Simulation summary

| formula | space group | case | functional | remark | ¹³⁹La isotropic hyperfine coupling constant [MHz] | anisotropic ¹³⁹La hyperfine coupling constant b (A∥ = a + 2b) [MHz] |
|---|---|---|---|---|---|---|
| hexagonal lanthana | P$\bar{3}$m1 | $\mathrm{Zr_{La}}$–$\mathrm{O_{i}}$, charge 0, spin 1/2, about Cs symmetry, nucleus: La with 7 O at 2.28 to 2.78 Å, 5.51 Å from the atom with the most spin | HSE06 hybrid DFT | this charge is never the stable one; the isotropic part lacks core polarization | 4.00 | 0.58 |